Ga7Ni3Ho (R-3c, #167) by DFT (PBE) => ΔH_f -0.41 eV/atom